Simulation summary

Within r2SCAN, the (0 0 1) surface of tetragonal Hf-Nb-Al compound HfNbAl2 in I4/mmm, tetragonal is found to have a surface energy of 2.34 J/m².